Crystal  Space group  System  Theory  Result
Ca<sub>2</sub>TeO<sub>5</sub>  C2/c  (11-2)-oriented surface, terminated by O over 2 O  r2SCAN meta-GGA  shift of the outer O atoms toward the vacuum, relative to the slab midplane -0.07 Å
SrGa<sub>2</sub>(P<sub>2</sub>O<sub>7</sub>)<sub>2</sub>  P-1  (112)-oriented surface, terminated by half a layer of O over O  r2SCAN meta-GGA  shift of the outer O atoms toward the vacuum, relative to the slab midplane -0.13 Å
Ba<sub>3</sub>As<sub>14</sub>  P2<sub>1</sub>/c  (011)-oriented surface, terminated by As over half a layer of As, Ba, As, As and 2 As  r²SCAN+rVV10  shift of the outer As atoms toward the vacuum, relative to the slab midplane 0.06 Å
NaZr<sub>2</sub>AsTe<sub>2</sub>  R-3m  (01-12)-oriented surface, terminated by Te over Zr  r²SCAN+rVV10  shift of the outer Te atoms toward the vacuum, relative to the slab midplane 0.21 Å
Zn<sub>3</sub>N<sub>2</sub>  Ia-3  (100)-oriented surface, terminated by half a layer of Zn over half a layer of N, half a layer of N, half a layer of N, half a layer of Zn and 2 Zn  r2SCAN meta-GGA  shift of the outer Zn atoms toward the vacuum, relative to the slab midplane -0.71 Å
SmRh<sub>3</sub>C  Pm-3m  (111)-oriented surface, terminated by half a layer of C over SmRh<sub>3</sub>  r2SCAN meta-GGA  shift of the outer C atoms toward the vacuum, relative to the slab midplane -0.38 Å
Mg<sub>2</sub>Nb<sub>2</sub>O<sub>7</sub>  C2/m  (110)-oriented surface, terminated by O over O and Mg  r2SCAN meta-GGA  shift of the outer O atoms toward the vacuum, relative to the slab midplane -0.03 Å
C<sub>12</sub>H<sub>8</sub>FeN<sub>10</sub>  C2/m  (001)-oriented surface, terminated by H over N  r²SCAN+rVV10  shift of the outer H atoms toward the vacuum, relative to the slab midplane -0.06 Å
HfTe<sub>5</sub>  Cmcm  (041)-oriented surface, terminated by Te (out of 3 Te) over Te, Hf, Te, 3 Te, 2 Te (out of 3 Te) and Te  r²SCAN+rVV10  shift of the outer Te atoms toward the vacuum, relative to the slab midplane 0.08 Å
ZrTa<sub>2</sub>N  P4/nmm  (100)-oriented surface, terminated by ZrTa<sub>2</sub>N over ZrTa<sub>2</sub>N  r2SCAN meta-GGA  shift of the outer Zr atoms toward the vacuum, relative to the slab midplane -0.22 Å; shift of the outer N atoms toward the vacuum, relative to the slab midplane -0.21 Å
U<sub>2</sub>Pt<sub>2</sub>In  P4/mbm  (110)-oriented surface, terminated by half a layer of In over U  r2SCAN meta-GGA  shift of the outer In atoms toward the vacuum, relative to the slab midplane -0.07 Å
Co<sub>4</sub>B<sub>6</sub>O<sub>13</sub>  I-43m  (100)-oriented surface, terminated by half a layer of B over 2 Co  r²SCAN+U  shift of the outer B atoms toward the vacuum, relative to the slab midplane 0.20 Å
TlCuHfS<sub>3</sub>  Cmcm  (010)-oriented surface, terminated by Tl over 2 S  r2SCAN meta-GGA  shift of the outer Tl atoms toward the vacuum, relative to the slab midplane -0.40 Å
CoSi<sub>2</sub>  Cmce  (100)-oriented surface, terminated by half a layer of Si over Co  r2SCAN meta-GGA  shift of the outer Si atoms toward the vacuum, relative to the slab midplane -0.19 Å
HfZrAu<sub>2</sub>Ga<sub>2</sub>  P-6m2  (0001)-oriented surface, terminated by half a layer of Zr over Ga  r2SCAN meta-GGA  shift of the outer Zr atoms toward the vacuum, relative to the slab midplane -0.46 Å
PtSi  P4/nmm  (100) surface, ending in PtSi over PtSi  r2SCAN meta-GGA  shift of the outer Pt atoms toward the vacuum, relative to the slab midplane -0.17 Å; shift of the outer Si atoms toward the vacuum, relative to the slab midplane -0.07 Å
GdTi<sub>2</sub>O<sub>5</sub>  Pbam  (101)-oriented surface, terminated by Ti over GdO<sub>2</sub>, pattern: 2 of 2 that end so  r²SCAN+U  shift of the outer Ti atoms toward the vacuum, relative to the slab midplane -0.31 Å
BaNi2P4  I4/mmm  (101) surface, ending in half a plane of Ba over NiP  r2SCAN meta-GGA  shift of the outer Ba atoms toward the vacuum, relative to the slab midplane -0.26 Å
3R-AgFeO<sub>2</sub>  -  (01-15)-oriented surface, terminated by half a layer of Ag over O  r²SCAN+U  shift of the outer Ag atoms toward the vacuum, relative to the slab midplane -0.44 Å
Ti<sub>5</sub>FeSb<sub>2</sub>  I4/mcm  (101)-oriented surface, terminated by Ti over Sb  r2SCAN meta-GGA  shift of the outer Ti atoms toward the vacuum, relative to the slab midplane -0.23 Å
Na<sub>4</sub>CoO<sub>4</sub>  P-1  (10-1)-oriented surface, terminated by Na over NaO  r²SCAN+U  shift of the outer Na atoms toward the vacuum, relative to the slab midplane -0.41 Å
hexagonal perovskite BaNiO<sub>3</sub>  -  (11-20)-oriented surface, terminated by O over BaNiO  r²SCAN+U  shift of the outer O atoms toward the vacuum, relative to the slab midplane -0.14 Å
C14 Laves phase ErOs<sub>2</sub>  -  (10-11)-oriented surface, terminated by half a layer of Os over ErOs  r2SCAN meta-GGA  shift of the outer Os atoms toward the vacuum, relative to the slab midplane -0.33 Å
CsB3O5  P212121  (011) surface, ending in O over CsB  r2SCAN meta-GGA  shift of the outer O atoms toward the vacuum, relative to the slab midplane -0.06 Å